First-principles data

crystal	space group	case	functional	result	experimental value
Mn5GeB2	I4/mcm	-	revTPSS	formation energy per atom -0.39 eV/atom	-
ZnNi4O8	R-3m	-	HSE06 (on a learned potential's structures, which DFT didn't relax again where its forces were small, with any size correction from that potential's own relaxations, and in HSE06's lattice)	O vacancy migration barrier along the lowest-energy path (HSE06) 2.38 eV	-
Fe5Al3B2	P4/mbm	-	r2SCAN meta-GGA	bulk modulus K 153 GPa	-
Bi17W3O34	P1	-	r2SCAN+U	bulk modulus K 51 GPa	-
Ti2AgC	R-3m	-	r2SCAN meta-GGA	formation energy per atom -0.53 eV/atom	-
TiO2	Fd-3m	-	HSE06 hybrid DFT	computed VBM–CBM gap 5.00 eV	TiO2 (anatase, I41/amd): band gap 3.2 eV
Pd4Sb	R-3m	(0001) surface	the study of adsorption in HSE06+D4 (starting from r2SCAN's structures)	energy change on hydrogen adsorption using the HSE06 hybrid functional with Grimme's D4 dispersion -0.69 eV; energy change on sulfur adsorption using the HSE06 hybrid functional with Grimme's D4 dispersion -0.59 eV; E_ads(H) − E_ads(S) (HSE06+D4) -0.09 eV	-
Mo4AuGaN2	P2/m	-	r2SCAN meta-GGA	formation energy per atom -0.25 eV/atom	-
BeAs2O6	P42/mnm	-	r2SCAN meta-GGA	computed VBM–CBM gap 2.25 eV	-
ordered TlIn0.75Al0.25S2	Cc	carriers: holes	HSE06 with spin-orbit coupling where it matters, averaged at 300 K, over all directions	avg. m_h* at the HSE06 level 0.49 m0	-
PrMo6S8	R-3	-	r2SCAN meta-GGA	atomic volume 18.7 Å3/atom	-
Sr2CaAl2N4	C2/c	-	r2SCAN meta-GGA	total magnetic moment per atom 0.00 μ_B/atom	-